rock-salt SnP (Fm-3m) by PBEsol → cell volume per atom 21 Å3/atom